ordered CdS0.25Se0.5Te0.25 (Amm2); Stillinger-Weber (force field); volume: 28.4 Å³ per atom
HfVRuNi (P4mm), on the lattice of HfTiRuNi; LDA; net magnetic moment: 0.00 μB per atom
SnSeO (P3_1), +0.5% (0001) biaxial strain; HSE06; calculated smallest direct gap: 2.347 eV
NaCl-type mercury sulfide; RPA@r2SCAN; energy relative to the P3221 structure: 193.4 meV/atom
C6Al2Cl10N2S4 (P-1), 0.5 GPa; HSE06+D3(BJ); calculated band gap: 1.48 eV
VMnCoPt (Pmmm); LDA; volume: 11.7 Å³ per atom
SrNi2Sb2 (I4/mmm); LDA; formation energy: -0.58 eV per atom
BaSr4Ca (Amm2); HSE06; formation energy: 0.02 eV per atom
ScHfNO2 (I212121), +2% biaxial strain in the (001) plane; r2SCAN; volume: 12.5 Å³ per atom
Ti5CuNi2 (P4_2/mmc); MACE-MPA-0 (machine-learned potential); formation energy: -0.18 eV per atom
Rh4Ni3PtGe4 (P-43m), 6 GPa; PBEsol; calculated band gap: 0.00 eV
TlIrS2 (P6_3/mmc); HISS; lowest optical phonon at the zone centre (negative if imaginary): 24.82 cm⁻¹